DFT results

Nb3Au in Pm-3n, under biaxial strain of +3% in the (111) plane, other dimensions fixed
functional: r²SCAN
lowest optical-branch frequency at the BZ center (negative for an imaginary mode): 69.00 1/cm

Rh2CdHg3 in Cmmm, uniaxial strain ε = +3% along [010]
functional: PET-OMat-S (machine-learned potential)
lowest optical-branch frequency at the BZ center (negative for an imaginary mode): 47.81 1/cm

KAgCdSeS in P-1
functional: GGA-PBEsol
ΔHf: -0.64 eV per atom

Rb2NaAgTiSe4 in C222
functional: PET-MAD-S 1.6 (machine-learned potential)
ΔHf: -1.25 eV per atom